Computed values

(10-10)-oriented InGaS3 surface [R32], 3.7 Å thick film; PET-MAD-S 1.6 (machine-learned potential); surface energy 0.07 J m-2